Computed values

Calculations on monoclinic BaSrOI₂ (C2/m) with HSE06 yield a calculated bandgap energy of 4.5 eV. Calculations on triclinic Li₄Mo₃S₅ (P1̄) with HSE06 yield a calculated bandgap energy of 2.3 eV. Calculations on tetragonal Cr₁₂FeSi₂₆ (I4/m) with HSE06 yield a calculated bandgap energy of 0.0 eV. Calculations on HgRh2S4 (Fd-3m) (start: HSE06) with G0W0 from HSE06 with spin-orbit coupling yield a calculated bandgap energy of 1.8 eV. Calculations on monoclinic Na₂Ba₃Ca₅B₆N₁₂ (P2/m) with HSE06 yield a calculated bandgap energy of 3.4 eV. With HSE06, we obtain for BaSm2ZnSe5 (I4/mcm) (remark: 4f levels left out) a calculated bandgap energy of 1.4 eV. With r2SCAN, we obtain for Ti4Ni15Si (P4/m) a calculated bandgap energy of 0.0 eV. With r2SCAN, we obtain for cubic RbKTa₂O₆ (Fm3̄m) a calculated bandgap energy of 2.6 eV. Calculations on cubic Na₁₂Ag₃InCl₁₆ (Im3̄m) with r2SCAN+rVV10 yield a calculated bandgap energy of 2.5 eV. Calculations on triclinic Na₈Mg₉Al₆SiP₁₆ (P1) with HSEsol yield a calculated bandgap energy of 2.4 eV. Calculations on monoclinic Bi(HSeO₃)(SeO₃) (Cc) with r2SCAN+rVV10 yield a calculated bandgap energy of 4.0 eV. With r2SCANh, we obtain for monoclinic LaTaO₄ a calculated bandgap energy of 4.9 eV.